First-principles data

Task: estimate the DFT (PBEsol) result for monoclinic ordered ZnSe$_{0.75}$Te$_{0.25}$ in Cm.
Answer: polycrystalline shear wave velocity 2.200 km/s and Debye temperature from elastic constants 254.9 K

Task: estimate the rSCAN result for tetragonal MgBe$_2$ZnS$_4$ in P$\bar{4}$2m ((001) in-plane biaxial strain of -1%).
Answer: average volume per atom 17.4 Å3/atom

Q: What does DD-PBE0+SOC give for monoclinic SnBr$_2$ in C2/m (uniaxial strain ε = +0.75% along [100])?
A: The calculated E$_{gap}$ is 2.66 eV.
Experiment gives unstrained SnBr2 (Pnma) a band gap of 3.4 eV.

Task: estimate the DFT (PBEsol) result for tetragonal LaZr$_2$Ir$_2$ in I4/mmm.
Answer: bulk resistivity at room temperature 33.4 μΩ cm